Simulation summary

With drift-diffusion with HSE06 capture coefficients and radiative matrix elements, we obtain for the Ba center in 8-nm-thick Al₅Ga₁₇In₁₄N₃₆ a log₁₀ of the internal quantum efficiency at a current density of 10 A/cm² of -0.430 %.

Calculations on the (001) surface of NdRh2In7 in I4/mmm with RPBE yield a ΔE_H (RPBE) of 0.07 eV, a *CH₃ adsorption energy ΔE from RPBE of 1.06 eV and a ΔE(*H) − ΔE(*CH₃) (GGA-RPBE) of -0.98 eV.

With r2SCAN meta-GGA, we obtain for YRhCu4 in F-43m a formation energy of -0.26 eV atom⁻¹.

Calculations on the (103) face of ErGa₂Al₂ in I4/mmm with RPBE yield a ΔE_H (RPBE) of 0.07 eV, a ΔE_N (RPBE) of -0.17 eV and a DFT-RPBE ΔΔE_ads(H − N) of 0.24 eV.